Within r²SCAN, Ga_Hf–V_O in ordered Hf0.5Zr0.5O2 [Pc, No. 7] (polar orthorhombic phase, Hf and Zr in alternate (001) planes, charge +1, on the O site with 2 Hf at 2.04 to 2.14 Å and 1 Zr at 2.17 Å) (remark: such values missed their lab check) is found to have an initial-state O 1s core-level binding energy shift relative to the pristine crystal for an atom 1.7 Å from the defect center of 0.42 eV, an initial-state O 1s core-level binding energy shift relative to the pristine crystal for an atom 1.9 Å from the defect center of 0.36 eV, an initial-state O 1s core-level binding energy shift relative to the pristine crystal for an atom 2.0 Å from the defect center of 0.25 eV, an initial-state O 1s core-level binding energy shift relative to the pristine crystal for an atom 2.6 Å from the defect center of -0.23 eV, an initial-state O 1s BE shift vs. pristine bulk (one atom at 3.0 Å from the defect center, lower-valued of 2 distinct environments there) of 0.16 eV and an initial-state chemical shift of the oxygen 1s binding energy, referenced to the perfect lattice, for the atom with the higher value of 2 distinct kinds lying 3.0 Å from the centre of the defect of 0.24 eV. C_O–V_O in bixbyite indium sesquioxide (charge +1, spin 1/2, about C1 symmetry, nucleus: O with 4 In at 2.12 to 2.26 Å, 2.92 Å from the atom with the most spin) was studied in r2SCAN on HSE06 geometries (remark: this charge is never the stable one; in a test radical the isotropic part was over 25% off the all-electron value), where its ¹⁷O A_iso equals -27.1 MHz and its ¹⁷O dipolar hyperfine coupling T (A∥ = a_iso + 2T) equals -9.04 MHz. Within TASK, interstitial H near the interface of h-BN on monolayer MoS2 (0.5 Å into the h-BN from interface 1, bonded to 1 N at charge +1, bonded to 1 S at charge -1) (remark: one site in one model; shallow levels aren't counted) is found to have an energetically favoured defect charge q throughout the energy gap of single-layer MoS2 of 1 e. An ordered monolayer of the thiol C4H10S (R-SH → RS* + H*, R = butyl, H* on a surface anion) on bare wurtzite ZnO(10-10) (4.47 molecules per nm², 3 per cell) was studied in optB88-vdW on rev-vdW-DF2 geometries (remark: this kind of calculation missed its lab check; such changes were mostly too negative), where its coating-induced work function change Δφ from the vacuum level shift under flat-band conditions equals -0.71 eV. the (10-10)-plane 180° domain wall of wz-BeO (the zigzag inversion boundary IDB*, at +2% biaxial strain across the polar axis) was studied in GGA-PBEsol (remark: not checked against measurements), where its domain-wall energy equals 202.8 mJ/m², its domain-wall migration barrier per unit area equals 431.9 mJ/m² and its change in polarization across the domain wall equals 235.9 μC cm⁻². An O atom (bonded to H and C, and to Ti of the surface) of intact adsorbed acetylacetone (enol) on clean (001) face of TiSi2 in the C54 structure (coverage 0.64 per nm²) was studied in PBEsol ΔSCF on r2SCAN+rVV10 geometries (remark: not checked against measurements; the thin slab distorts; the surface is metastable, as it has a lower form), where its core-level O 1s binding-energy shift (relative to O bonded to H and C in gaseous Hacac, after adding the adsorbate-free surface's work function) equals -1.59 eV. Within r2SCAN-D4/SMD//B3LYP-D4, the aqueous cleavage of the Si-O bond of Si(OH)-O at a bridgehead of the cage Si(OSiH2O)3SiH (a cluster model of SiO2) by H3PO4 (3 further explicit waters, etchant at 1 mol/L, associative path) (remark: this method missed its lab check; the change with temperature is unreliable) is found to have a per-bond log10 TST rate (rate in s⁻¹) for 1 M etchant at T = 80 °C of 1.2 and a per-bond log10 TST rate (rate in s⁻¹) for 1 M etchant at T = 160 °C of 1.1. Within r²SCAN, interstitial N at the Si-terminated NiSi2(111) ∥ Ta-terminated WC-prototype TaN(0001) coincidence interface (one solute atom per 0.88 nm², matched at 7:12 surface cells, rotated by 10.9°, TaN strained by -1% and -1%) (remark: not checked against measurements; an idealized interface, with no sites tried inside the TaN; the host has moments that may be an artifact; the conductor would break within itself first) is found to have a bulk-to-free-surface segregation energy of an interstitial solute, bulk NiSi2 to NiSi2 fracture surface (negative ⇒ segregation favoured) of -0.70 eV. Within PBEsol ΔSCF on r2SCAN+rVV10 geometries, a Cl atom (bonded to Si of the surface) of reacted SOCl2 (split into ClOS (on Si) and Cl (on Si)) on Si(100)-(2×1):H with H–Si–Si–H dimers (coverage 0.85 per nm²) (remark: not checked against measurements; other products may be lower) is found to have a Cl 2p3/2 BE shift (reference: Cl attached to S in SOCl2 vapor) of -2.47 eV. Within LAK ΔSCF on r2SCAN geometries, an In atom (neighbours O at 2.06, 2.07, 2.11 and 2.38 Å; H at 1.99 Å; nearest metal Zn at 3.21 Å; 1.99 Å from the defect) at interstitial H (charge -1; as H on metal; nearest metals In at 2.0 Å, In at 2.0 Å, Zn at 2.4 Å, Zn at 2.9 Å and In at 3.1 Å) in a-InGaZnO4 (low density, 5.53 g/cc) (remark: not checked against measurements; a learned potential made the glass; usually not the lowest form at this charge; without the cell's charged background, about 0.2 eV higher per unit of positive charge) is found to have an In 3d core-level binding energy shift relative to the In average in the defect-free film of 0.00 eV. *AlHF2 → *AlHF + *F on the Al/Ir-terminated IrAl(110) facet was studied in harmonic transition-state theory on rev-vdW-DF2 (remark: this method missed its lab check on barriers; a bond is so stretched that an adsorbate may be little more than its pieces; the saddle has no imaginary mode on a rigid slab), where its decadic logarithm of the forward rate coefficient in s⁻¹ at 200 °C equals 1.0, its decadic logarithm of the forward rate coefficient in s⁻¹ at 300 °C equals 3.1, its decadic logarithm of the forward rate coefficient in s⁻¹ at 400 °C equals 4.6 and its log10 of the reverse rate constant in s⁻¹ at 300 °C, per site at unit coverages equals 10.8. the reaction MoO(OH)Cl2* → MoOCl2* + OH* on Mo(110) was studied in rev-vdW-DF2 (remark: the saddle has no imaginary mode on a rigid slab; further bonds break past the saddle), where its transition-state Mo–O bond length for the bond being broken equals 3.12 Å, its net atomic Bader charges summed over the adsorbate in the transition state equals -1.95 e and its ZPE correction to E_a,fwd equals -0.02 eV. a polar Pca2_1 Hf0.5Zr0.5O2(111) slab between the (0001) faces of two ruthenium electrodes shorted together (6 cation planes thick, ordered alloy, hcp Ru strained to fit the film, abrupt single-domain model, polarization counted from cubic fluorite, with Si in place of all the outermost cations at its top interface) was studied in r2SCAN+rVV10 (remark: not checked against measurements; such voltages were far off in lab checks, mostly with the wrong sign), where its top-minus-bottom electron barrier asymmetry at D = 0, expressed as a voltage equals 0.08 V. Within transition-state theory on CCSD(T)//PBE0-D3(BJ), the gas-phase reaction Pt(MeCp)Me3 + H2 → Pt(MeCp)HMe2 + CH4 (remark: not checked against measurements; oxidative addition wasn't searched) is found to have a log10 of the pseudo-first-order rate coefficient (s⁻¹) at 200 °C under 100 Pa of the co-reactant of -16.7, a log10 of the pseudo-first-order rate coefficient (s⁻¹) at 300 °C under 100 Pa of the co-reactant of -13.1 and a log10 of the pseudo-first-order rate coefficient (s⁻¹) at 400 °C under 100 Pa of the co-reactant of -10.6. a shorted capacitor of polar (Pca21) HfO2 (111) between Pt(111) electrodes (6 cation planes thick, fcc Pt strained to fit the film, abrupt single-domain model, polarization counted from cubic fluorite) was studied in r2SCAN+rVV10 (remark: the same calculation in HSE06 missed its lab check; an electrode reconstructed), where its n-type Schottky barrier with polarisation pointing away from the interface equals 2.68 eV, its n-type Schottky barrier with polarisation pointing towards the interface equals 2.80 eV, its φ_Bp at the interface where P points from the electrode into the film equals 2.28 eV and its hole barrier height for polarization directed toward the interface equals 2.16 eV. Within r2SCAN+rVV10, the removal of one surface atom as NH3(g) on AlN(10-10), with one NH2 on each top Al and one H on each top N, after adsorbing 8.6 HF per nm² (0.93 nm² cell) (remark: not checked against measurements; a rebuilt layer, which a real surface needn't reach; an upper bound) is found to have an energy required for removal at the least strongly held site found, any ligands being taken from the surface of 1.11 eV. Within rev-vdW-DF2, cyclo[CH2CH2CHCHCH] adsorbed on Si-terminated NiSi2(111) is found to have a minimum bond length from adsorbed-species carbon to surface silicon of 1.95 Å and a d_max(C-C) within the adsorbate of 1.56 Å. Within r2SCAN+rVV10, Al–Si co-doped polar o-phase ZrO2 (Pca2_1) with Al on 12.5% and Si on 6.25% of cation sites, compensated by vacancies on 3.12% of O sites (stress-free, one quasi-random Zr26Al4Si2O62 cell) (remark: not checked against measurements; the polar phase is strongly distorted; the cell is held, and may deform if free) is found to have a direction-averaged optical permittivity of 4.69. Within HSE06 on r2SCAN+rVV10 geometries, silicon-doped HfO2, orthorhombic, space group Pbcn (No. 60), 6.25% cation-site doping (clamped to the polar phase's (001) plane at -1% biaxial strain, in its own lowest orientation, one quasi-random Hf30Si2O64 cell) (remark: not checked against measurements) is found to have a HOMO offset relative to the polar Pca2_1 film, with levels aligned at the anions of -0.20 eV and a conduction band minimum relative to that of the polar Pca21 film (aligned at the anions) of -0.18 eV. Ge-substituted Pca2₁ Hf0.5Zr0.5O2, 3.12% of cation sites (stress-free, one quasi-random Zr16Hf15GeO64 cell, uniform polarization reversal with oxygen crossing the cation planes, through Pbcm) was studied in GGA-PBEsol (remark: not checked against measurements), where its energy barrier to polarisation reversal, ΔE_b equals 152.5 meV per formula unit, its end-point energy difference of the switching path (final minus initial) at fixed dopant arrangement equals 0.1 meV per formula unit and its ½ΔP on switching, c-axis component equals 71.0 μC cm⁻². Within r²SCAN, polar orthorhombic HfO2 (space group Pca2_1) with 3.12% of the cations replaced by La and 1.56% of the anions replaced by F (stress-free, one quasi-random Hf31LaO63F cell, single domain, axis 1 the long one and 3 along the polarization as counted from fluorite) (remark: not checked against measurements) is found to have an elastic stiffness constant C11 of 372 GPa, an elastic stiffness constant C22 of 404 GPa, an elastic stiffness constant C33 of 393 GPa, an elastic stiffness constant C23 of 133 GPa, an elastic stiffness constant C13 of 109 GPa and an elastic stiffness constant C12 of 145 GPa. Within r²SCAN, B_i in copper [Fm-3m, No. 225] is found to have a point-defect relaxation volume from a 216-site supercell calculation of 10.3 Å^3, a d_min(defect–Cu) of 1.94 Å and a Bader net charge of the boron atom forming the defect of -0.25 e. H_P in zinc blende gallium monophosphide (neutral, H relaxed off the site, like an interstitial beside a vacancy) was studied in PBEsol (partly with r2SCAN force constants) + T-matrix and Boltzmann transport (remark: the same calculation in r2SCAN missed its lab check), where its n_defect for a 10% reduction in κ_L at 300 K equals 1.6e+18 cm^-3 and its n_defect for a 50% reduction in κ_L at 300 K equals 2.8e+19 cm^-3. Within ωB97M-V//ωB97X-D3(BJ), gaseous CHFClBr (name: bromochlorofluoromethane) (remark: not checked against measurements; spin-contaminated; not a one-electron transition, so may not be a spectrum's first strong band) is found to have an anion VDE (anion is a weakly bound complex of fragments) of 3.74 eV. Within scalar-relativistic MP2, a pair of neutral S and I atoms in vacuum (lowest electronic state found, classical scattering by the repulsive part of the potential, by centre-of-mass energy) (remark: not checked against measurements) is found to have a transport cross-section σ_tr at E = 100 eV of 4.60 Å², a transport cross-section σ_tr at E = 300 eV of 2.72 Å² and a transport cross-section σ_tr at E = 1000 eV of 1.37 Å². the reaction CHNH2* → NH2* + CH* on Mo/Si-terminated tetragonal MoSi2(110) was studied in rev-vdW-DF2 (remark: this method missed its lab check), where its activation barrier relative to the adsorbed reactant equals 0.51 eV. The band of the symmetric C-H stretch of CH3 bonded to N (mixed with the C-H stretch of CH2 bonded to C and N; one mode per cell) at the reacting site after the step N-H* + Hf(NEtMe)4 → N-Hf(NEtMe)3* + HNEtMe on β-Si3N4(0001) with 6.0 NH2 and 6.0 NH per nm² (1.5 nm² cell) was studied in r2SCAN+rVV10 (remark: not checked against measurements; the product may have lower forms), where its per-cell infrared absorption intensity for light polarized normal to the surface equals 97 km/mol. the gas-phase dissociative ionization e⁻ + Te(NMe2)2 → Te(NMe2)⁺ + NMe2 + 2 e⁻ was studied in B2GP-PLYP-D3(BJ)//ωB97X-D3(BJ) (remark: not checked against measurements), where its thermodynamic threshold energy at 0 K equals 9.15 eV. Within rev-vdW-DF2, an ordered monolayer of the thiol C6H5F9S (R-SH → RS* + H*, R = 1H,1H,2H,2H-perfluorohexyl, H* on a surface anion) on bare (-111)-oriented monoclinic HfO2 surface (3.44 molecules per nm², 3 per cell) (remark: this kind of calculation missed its lab check; protons moved, so the layer isn't quite the equation's product) is found to have a molecular layer thickness, taken as the vertical distance from the uncoated surface's top atom to the layer's top atom, H not counted of 8.3 Å. monoclinic (P21/c) ZrO2 with Co on 6.25% of the cation sites and compensating vacancies on 3.12% of the O sites (stress-free, one quasi-random Zr30Co2O62 cell) was studied in r2SCAN+rVV10, where its ECN of Co equals 5.5, its mean bond length at Co sites equals 2.113 Å, its ECN of Zr equals 6.6, its mean bond length at Zr sites equals 2.134 Å, its ECN of O equals 3.4 and its mean bond length at O sites equals 2.135 Å. Within r²SCAN, β1-ZnNi [P4/mmm, No. 123] (r2SCAN structure) is found to have a resistivity–mean free path product for transport along a, constant-λ approximation of 13.6 ×10⁻¹⁶ Ω m², a ρλ along the c axis at constant λ of 6.29 ×10⁻¹⁶ Ω m² and a ρλ product (constant mean free path, from the direction-averaged conductivity) of 9.81 ×10⁻¹⁶ Ω m². Within GGA-PBEsol, the (31-43) twin interface in Hf (hcp) (remark: not checked against measurements; may depend on the cell's size; the boundary is a wide layer) is found to have a work of separation of 3.33 J/m².